First-principles data

rhombohedral Au4 Ge1 Hg1 La2 (R-3m, rhombohedral) was studied in GGA-PBEsol, where its atomic volume equals 22 Å3/atom.

Within GGA-PBEsol, monoclinic Cl2 La2 P2 Sr1 (Cc, monoclinic) (+0.5% biaxial strain in the (001) plane) is found to have a strain energy per atom of 0.167 meV per atom and a mean in-plane stress σ∥ (positive = tensile) of 0.279 GPa.

Within PET-OMAD-S (machine-learned potential), tetragonal Au2 Li1 Sb2 (I4/mmm, tetragonal) is found to have an atomic volume of 24 Å3/atom.

2H-cuprous aluminate (P6_3/mmc, hexagonal) (+1.2% biaxial strain in the (0001) plane) was studied in PBEsol+D3(BJ), where its strain energy per atom equals 3.053 meV per atom and its mean in-plane stress σ∥ (positive = tensile) equals 4.119 GPa.

Within GGA-PBE, tetragonal K2 O6 Ta1 V1 (P4mm, tetragonal) is found to have a calculated band gap of 0.0 eV.

Within DFT-LDA, WMoS2Te2 (P-6m2) is found to have an atomic volume of 20 Å3/atom.

tetragonal Co1 Ni4 Si10 (I4/m, tetragonal) (at 5 GPa) was studied in r²SCAN, where its ΔV/V equals -2.660 %.

SnGeO4 (Cmmm) was studied in GGA-PBE, where its formation enthalpy equals -1.6 eV atom⁻¹.

Within r²SCAN, TiWO4 (Pc) is found to have a calculated band gap of 0.0 eV.

Within DFT-LDA, orthorhombic ordered Zr0.5Ti0.5O2 (Cmmm, orthorhombic) (-1.6% biaxial strain in the (100) plane) is found to have an atomic volume of 11 Å3/atom.

Within r²SCAN, Ba2SnPbO6 (P4/mmm) is found to have an atomic volume of 15 Å3/atom.

GeSSe (P3m1) was studied in MS2 (remark: doubtful: it includes the strain energy of another functional's geometry), where its formation enthalpy equals -0.2 eV atom⁻¹.

tetragonal sodium gallium hydride (P4_2/nmc, tetragonal) was studied in GGA-PBEsol (remark: doubtful), where its mean nearest-neighbour (NN) spacing equals 1.773 Å and its ⟨dNN⟩ (Ga site, 4-fold coordination) equals 1.625 Å.

tetragonal Al2 Ga1 N1 P2 (I-4m2, tetragonal) was studied in PBE+D3, where its harmonic mean of the directional hole effective masses equals 0.256 m_0.

ilmenite-type lithium tantalate (R-3, rhombohedral) was studied in GGA-PBEsol (remark: doubtful), where its formation enthalpy equals -2.7 eV atom⁻¹. Measurements on LiTaO3 (hexagonal, R3c) find a formation enthalpy of -1419.2 kJ/mol (298 K).

Within HSE06@PBE, rhombohedral Ba1 Be1 Te2 (R-3m, rhombohedral) is found to have a calculated band gap of 1.2 eV.

Within DFT-LDA, K2MnF4 (I4/mmm) is found to have a magnetic moment of 0.0 μB/atom.

Within PET-OMAD-S (machine-learned potential), tetragonal ordered Hf0.5Zr0.5O2 (P-4m2, tetragonal) (-2% uniaxial strain along [100]) is found to have a strain energy per atom of 3.452 meV per atom and a σ (uniaxial, tension positive) of -5.073 GPa.

Ru4SiPd (P-6m2) (on the lattice of Ru4SiGe) was studied in GGA-PBE, where its mean nearest-neighbour (NN) spacing equals 2.510 Å and its ⟨dNN⟩ (Pd site, 11-fold coordination) equals 2.670 Å.

Within GGA-PBE, trigonal Ni1 S8 Ta4 (P-3m1, trigonal) is found to have a density of states N(E) averaged over approximately EF ± 0.4 eV of 0.555 states/eV per atom.

tetragonal ordered In0.5Ga0.5Bi (P-4m2, tetragonal) was studied in HSE, where its calculated band gap equals 0.0 eV.

cubic Cu1 O8 Rh4 Zn1 (F-43m, cubic) (-2.4% biaxial strain in the (111) plane) was studied in GGA-PBE, where its lattice parameter a equals 8.560 Å, its theoretical density equals 7.093 g cm⁻³, its mean nearest-neighbour (NN) spacing equals 2.019 Å, its distance from zinc to the closest atom in its first coordination shell equals 1.994 Å and its longest center-to-vertex distance in the Zn coordination polyhedron equals 2.014 Å.

monoclinic Bi3 O9 Ta1 V1 (P2_1, monoclinic) was studied in r²SCAN, where its magnetic moment equals 0.1 μB/atom.

monoclinic C3 Hf4 N3 Ti2 (Pm, monoclinic) (+4.5% shear strain between [001] and [010]) was studied in PET-OMAD-S (machine-learned potential), where its strain energy per atom equals 13.36 meV per atom and its τ equals 8.531 GPa.

cubic Pd1 Ti1 Zn2 (Fm-3m, cubic) was studied in GGA-PBE, where its atomic volume equals 15 Å3/atom.

tetragonal La1 P1 Sc1 (I4/mmm, tetragonal) was studied in GGA-PBE (remark: doubtful: the average over energy may be far from the value at the Fermi level itself, and can even change the other way), where its density of states N(E) averaged over approximately EF ± 0.2 eV equals 1.335 states/eV per atom.

cubic mercury telluride (F-43m, cubic) (+1.6% uniaxial strain along [110], other dimensions held) was studied in MACE-MPA-0 (machine-learned potential), where its strain energy per atom equals 1.844 meV per atom and its σ (uniaxial, tension positive) equals 1.000 GPa.

Within PBEsol+D3, trigonal ordered GaSe0.75S0.25 (P3m1, trigonal) is found to have an atomic volume of 23 Å3/atom.

Within PET-OMat-S (machine-learned potential), diamond cubic Si (Fd-3m) is found to have a B0 of 86 GPa. Measurements on it find a bulk modulus of 98.8 GPa (isothermal).

hexagonal Au1 Pt1 (P-6m2, hexagonal) (-0.5% uniaxial strain along [0001]) was studied in EAM (force field), where its atomic volume equals 16 Å3/atom.

In8P3As5 (Pm) (Pm order with 42% unlike pairs) was studied in SevenNet-0 (machine-learned potential), where its atomic volume equals 28 Å3/atom.

Within GGA-PBE, orthorhombic Cl4 Co1 Li2 (Cmmm, orthorhombic) (+1.6% uniaxial strain along [100]) is found to have an atomic volume of 20 Å3/atom.